Calculated properties

Within DD-r2SCAN + one-dimensional multiphonon theory with HSE06 coupling, a platinum substitutional on aluminum in wurtzite AlN (spin state with total moment 2 μB for defect charge +1 and 3 μB for defect charge 0) (remark: from an extrapolated curve; depends on where the coupling is taken; such values missed their lab check badly, and real capture can be far faster) is found to have a direct multiphonon capture cross-section at 300 K (hole capture at charge 0) of 1.1e-18 cm². Within DD-r2SCAN + one-dimensional multiphonon theory with HSE06 coupling, N on O's site next to interstitial H in bixbyite In2O3 in Ia-3 (net spin 1 μB at charge +3 and 0 μB at charge +2, in a metastable form at charge +2) (remark: it has rearranged away from the named sites; one charge is never the lowest (negative U); the pair isn't bound at some charges; from an extrapolated curve; other routes probably dominate; such values missed their lab check badly, and real capture can be far faster) is found to have a direct multiphonon capture cross-section at 300 K (electron capture at charge +3) of 9e-15 cm². A lead substitutional on aluminum in α-Al₂O₃ (spin state with total moment 1 μB for defect charge 0 and 0 μB for defect charge -1) was studied in r2SCAN + one-dimensional multiphonon theory with HSE06 coupling (remark: other routes probably dominate; such values missed their lab check badly, and real capture can be far faster), where its direct multiphonon capture cross-section at 300 K (hole capture at charge -1) equals 3.8e-23 cm². The arsenic-vacancy pair (As(Si)–V(Si)) in 4H-SiC in P6₃mc (both defects at cubic (k) sites of the Si sublattice, net magnetic moment 2 μB when the charge is -1 and 1 μB when it is -2) was studied in r2SCAN + one-dimensional multiphonon theory with HSE06 coupling (remark: the spin is unsure; from an extrapolated curve; other routes probably dominate; such values missed their lab check badly, and real capture can be far faster), where its direct multiphonon capture cross-section at 300 K (hole capture at charge -2) equals 6.1e-24 cm².